According to DFT-PBEsol, the (010) surface plane of In2Sc2YN5 [Immm] (9.3 Å slab) has an electron affinity of 2.5 eV. At the r2SCAN+D3(BJ) level, a free-standing 2D crystal of GaInSe2 [P63mc] (3 layers thick) (remark: doubtful) shows an electron affinity of 4.9 eV. According to HSE06@PBE, the (100) surface plane of SiGe [Pmma] (film thickness: 9.9 Å, termination: H) has an electron affinity of 3.2 eV. According to HSE06@PBE, the (110) surface plane of CaSO4 (calcium sulphate) [F-43m] (6.0 Å slab) has an electron affinity of 1.9 eV.